crystal  system  theory  remark  segregation energy from the fifth atomic layer to the top atomic layer (a threefold site) (negative if favourable) [eV]
clean GaN(000-1)-2×2 with Ga adatoms  neutral O atom on N's site, 1.05 nm² cell  HSE06-D3(BJ)//r²SCAN+rVV10  r2SCAN+rVV10 missed its lab check; the polar slab has an unscreened field; the reference has a trapped carrier, so it depends on that one's depth  -1.11